First-principles data

Within optPBE-vdW, a neutral calcium antisite on the gold site (Ca_Au) in CaMg2Au2 (P4/mmm, tetragonal) (cell size N_atoms = 30) is found to have a D(E) averaged from about 0.4 eV below to about 0.4 eV above E_F of 0.501 states/eV per atom.

Within DFT (PBEsol), a neutral sulfur vacancy defect (v_S) (site 4 of 4) in a sheet of W2MoS4Te2 (cell size N_atoms = 27) (remark: doubtful) is found to have an electron affinity (EA) of 3.79 eV.